DFT results

| Formula | Space group | System | Theory | Remark | Calculated band gap [eV] | expt. |
|---|---|---|---|---|---|---|
| wurtzite SiC | - | +1% [0001] uniaxial strain, lateral dimensions fixed | GW (G0W0@PBE) | - | 3.1 | unstrained SiC (2H, P63mc): band gap 3.2 eV |
| Ge₂Bi₂Te₅ | Cm, monoclinic | (010) plane strained biaxially by +2% | HSE06@PBE | doubtful: the k-points may have missed a band edge, or a crossing of bands | 0.6 | - |